{"compound": "scheelite-type barium molybdate", "space_group": "I4_1/a", "system": "-1.5% (001) biaxial strain", "observed": "unstrained BaMoO4 (scheelite, I41/a): optical gap = 4.47 eV (powder, ball-milled 30 min at 850 rpm, crystallite size 27 nm, UV-Vis absorption)", "method": "hybrid DFT (HSE06)", "calculated bandgap [eV]": 5.75}
{"compound": "TaNi2ScO6", "space_group": "R3", "method": "HSE12s", "average electron effective mass [m0]": 1.98}